formula & space group & system & method & remark & result \\
\hline
PtMnCu$_2$S$_4$ & I$\bar{4}$2m & - & MACE-MPA-0 (machine-learned potential) & - & elastic stiffness coefficient c$_{44}$ 24.72 GPa; Poisson's ratio (Voigt–Reuss–Hill average) 0.399; longitudinal wave velocity of the polycrystalline aggregate 3.986 km/s; polycrystalline transverse sound velocity 1.637 km/s; Θ$_D$ (elastic) 208.1 K \\
GaCuAsBr & I2$_1$2$_1$2$_1$ & uniaxial strain ∥ [100]: -1.5% & DFT-PBE & - & strain-induced change in total energy 0.605 meV per atom; uniaxial stress (tension positive) -0.498 GPa \\
Mn3ISn2N & R3m & - & DFT-PBEsol & - & net spin moment 0.7 Bohr magnetons per atom \\
Ru$_4$LaGdSi$_4$ & Cmmm & - & DFT-PBEsol & - & a-axis length 5.905 Å; b 9.681 Å; cell parameter along the c axis 5.903 Å; crystal density 7.999 g/cc; nearest-neighbor distance averaged over all atoms 2.533 Å; minimum first-shell coordination distance d$_{min}$ of Ru 2.365 Å \\
BiTiO$_3$ & Pm$\bar{3}$m & - & LAK & - & computed band gap 0.0 eV \\
TaScSbP & P6$_3$mc & - & DFT-PBEsol & - & DOS within ~0.4 eV of E$_F$ 0.278 states/eV per atom; configurational energy relative to the ordered P$\bar{6}$m2 structure containing 30% unlike pairs -43.74 meV per atom \\
BiY$_2$O$_2$ & I4/mmm & under biaxial strain of +1.5% in the (001) plane & PET-OMAD-S (machine-learned potential) & - & volume per atom 20 Å^3/atom \\
ordered ZnSe$_{0.5}$Te$_{0.5}$ & P3m1 & under biaxial strain of +3% in the (0001) plane & PBEsol+D3 & - & strain-induced change in total energy 14.47 meV per atom; mean biaxial stress (tension positive) 2.885 GPa \\
PdCoGeSi & Pmm2 & fixed CoNiGeSi cell & DFT-PBE & doubtful & spin polarisation in the vicinity of the Fermi level -35.05 % \\
ordered W$_{0.5}$Mo$_{0.5}$Se$_2$ & P$\bar{6}$m2 & under biaxial strain of +0.5% in the (0001) plane & PBE+D3(BJ) & - & hole effective mass m$_h$* harmonically averaged over directions 0.848 mₑ; strain-induced change in total energy 0.624 meV per atom; mean biaxial stress (tension positive) 1.112 GPa \\
WTiSSe3 & P3m1 & +1% biaxial strain in the (0001) plane & PBE+D3(BJ) & - & a-axis length 3.347 Å; cell parameter along the c axis 12.40 Å; crystal density 6.911 g/cc; nearest-neighbor distance averaged over all atoms 2.507 Å; minimum first-shell coordination distance d$_{min}$ of W 2.439 Å; distance from W to its farthest first-shell neighbor 2.559 Å \\
ordered Sn$_{0.375}$Ge$_{0.625}$ & P$\bar{4}$3m & - & MACE-MPA-0 (machine-learned potential) & - & volume per atom 27 Å^3/atom \\